Hf3Zr3FeBi2 (space group P-62m) by TPSS => average DOS within approximately ±0.2 eV of the Fermi level 0.976 states/eV per atom
monoclinic Ba3Al2In4 (space group C2/m), pressurized to 1.5 GPa by HSE06 => average DOS within approximately ±0.2 eV of the Fermi level 0.371 states/eV per atom
tetragonal Ni3Cu5 (space group P4mm) by MS-PBEl => average DOS within approximately ±0.2 eV of the Fermi level 0.856 states/eV per atom
monoclinic Pt2AlSi (space group P2_1/m) by LDA => average DOS within approximately ±0.2 eV of the Fermi level 0.227 states/eV per atom
HfZr4C4As (space group I4/mmm) by N12 => average DOS within approximately ±0.2 eV of the Fermi level 0.207 states/eV per atom
hexagonal BaPb5 (space group P6/mmm), lattice fixed to that of BaSn5 by mBEEF (remark: doubtful) => average DOS within approximately ±0.2 eV of the Fermi level 0.429 states/eV per atom
tetragonal W3Al (space group P4/mmm), lattice fixed to that of Nb3Al by r2SCAN => average DOS within approximately ±0.2 eV of the Fermi level 0.811 states/eV per atom, Fermi velocity averaged over the Fermi surface 3.494 10⁵ m/s
orthorhombic Ca2Al3Ga5 (space group C222) by HSE12+SOC => average DOS within approximately ±0.2 eV of the Fermi level 0.186 states/eV per atom
ThCr2Si2-type BaRh2As2 (space group I4/mmm), -1% uniaxial strain along [001] by MS2 => average DOS within approximately ±0.2 eV of the Fermi level 0.606 states/eV per atom
tetragonal PdIn5 (space group P4/mmm), +1.5% [110] uniaxial strain by optB88-vdW => average DOS within approximately ±0.2 eV of the Fermi level 0.375 states/eV per atom
tetragonal Au3Mg (space group I4/mmm), +1% [001] uniaxial strain by AM05 => average DOS within approximately ±0.2 eV of the Fermi level 0.301 states/eV per atom, Fermi velocity averaged over the Fermi surface 11.32 10⁵ m/s
monoclinic CoNiC2 (space group Pm) by PBEsol+SOC => average DOS within approximately ±0.2 eV of the Fermi level 0.791 states/eV per atom